Calculated properties

Q: What does vdW-DF-C09 give for yttrium chloride (P6_3/m, #176)?
A: The mean electron effective mass is 1.30 electron masses.

Q: What does PBE+D3(BJ) give for AlGa3B4N4P4 (P-6m2, #187) (at the lattice parameters of AlGa3B4N4As4) (remark: doubtful: the gap is so narrow that the bands may be inverted)?
A: The mean electron effective mass is 0.12 electron masses.

Q: What does r2SCAN+rVV10 give for PbSnCl4 (P4/nmm)?
A: The mean electron effective mass is 0.37 electron masses.

Q: What does SCAN give for Al4As3P (P-43m, #215)?
A: The mean electron effective mass is 0.30 electron masses.

Q: What does PBEsol give for Ge3SiO8 (C2) (+1% biaxial strain in the (001) plane)?
A: The mean electron effective mass is 0.51 electron masses.

Q: What does PBE+D3(BJ) give for anti-Ruddlesden-Popper Ca4Sb2O (I4/mmm, #139) (-0.8% biaxial strain parallel to (001))?
A: The mean electron effective mass is 0.18 electron masses.

Q: What does SCAN give for Cs2PtC2 (P-3m1, #164) (+1.5% uniaxial strain parallel to [0001])?
A: The mean electron effective mass is 0.35 electron masses.

Q: What does PBE give for Zn2CdGa2GeO8 (Cm, #8)?
A: The mean electron effective mass is 0.16 electron masses.

Q: What does AM05 give for BAl2N3 (P63mc)?
A: The mean electron effective mass is 0.50 electron masses.

Q: What does LDA+U give for Pb2HfTiO6 (Fm-3m, #225) (+2.4% uniaxial strain parallel to [110])?
A: The mean electron effective mass is 0.28 electron masses.

Task: estimate the LAK result for LaYLu2O6 (R32).
Answer: mean electron effective mass 0.61 electron masses

Task: estimate the rev-vdW-DF2 result for Li7TaO6 (R3, #146) (+4.5% uniaxial strain parallel to [0001]).
Answer: mean electron effective mass 2.18 electron masses

Task: estimate the r2SCAN result for GeSi7C8 (R3m, #160) (+1.6% biaxial (0001) strain at constant perpendicular cell length).
Answer: mean electron effective mass 0.44 electron masses

Q: What does r2SCAN give for cubic barium stannate (Pm-3m, #221)?
A: The mean electron effective mass is 0.19 electron masses.
Experimentally, BaSnO3 (cubic perovskite, Pm-3m) has an electron mass of 0.36 m_e (film, 7.6e+20 carriers per cm³, degenerate n-type, raised by nonparabolicity).

Q: What does PBE give for KSbS2 (C2/c) (+3.38% shear strain between [001] and [010])?
A: The mean electron effective mass is 0.49 electron masses.

Task: estimate the LAK result for MgSnO2 (Imma, #74) (-3.6% [010] uniaxial strain, lateral dimensions fixed).
Answer: mean electron effective mass 0.98 electron masses

Task: estimate the PBEsol result for MgHgSeTe (Pmm2, #25).
Answer: mean electron effective mass 0.06 electron masses

Task: estimate the LDA result for PbGeSi2N4O2 (P1, #1).
Answer: mean electron effective mass 0.59 electron masses

Task: estimate the LAK result for LiBiV4O12 (P-1) (at 2.5 GPa) (remark: doubtful).
Answer: mean electron effective mass 2.95 electron masses

Task: estimate the rSCAN result for CaBrCl (P2/m) (+2.4% biaxial strain in the (001) plane).
Answer: mean electron effective mass 0.58 electron masses

Task: estimate the r2SCAN result for ε-FeSi (P213) (remark: doubtful).
Answer: mean electron effective mass 3.42 electron masses

Task: estimate the PBEsol result for Sn3GeO8 (C2/m, #12) (-1.5% uniaxial strain parallel to [100]).
Answer: mean electron effective mass 0.15 electron masses

Q: What does PBEsol give for Cd6Se5Te (Cm, #8)?
A: The mean electron effective mass is 0.05 electron masses.

Task: estimate the PBEsol result for HfTi3O8 (Cm, #8) (+1.2% biaxial strain parallel to (010)) (remark: doubtful).
Answer: mean electron effective mass 2.39 electron masses

Task: estimate the PBEsol+D3(BJ) result for Sn2CSiO8 (C2) (+1% biaxial strain in the (100) plane).
Answer: mean electron effective mass 0.64 electron masses

Q: What does PBEsol give for HfSnO4 (Pmn2_1, #31) (at 2 GPa)?
A: The mean electron effective mass is 0.34 electron masses.

Task: estimate the TASK result for Ag2LiScCl6 (Fm-3m, #225) (at 4.5 GPa).
Answer: mean electron effective mass 0.44 electron masses

Task: estimate the r2SCAN result for TiF2Cl2 (Cmmm, #65) (+1% biaxial (010) strain at constant perpendicular cell length) (remark: doubtful).
Answer: mean electron effective mass 1.55 electron masses

Q: What does PBEsol give for ZrTiN2O (Cm, #8) (at 20 GPa)?
A: The mean electron effective mass is 1.09 electron masses.

Q: What does r2SCAN give for hexagonal lithium zinc antimonide (at 3 GPa)?
A: The mean electron effective mass is 0.32 electron masses.

Q: What does LDA give for Cd2ZnS3 (I-4m2, #119) (+1% uniaxial strain parallel to [100])?
A: The mean electron effective mass is 0.14 electron masses.

Task: estimate the PBE result for PbCaSn2O6 (P4/mmm).
Answer: mean electron effective mass 0.22 electron masses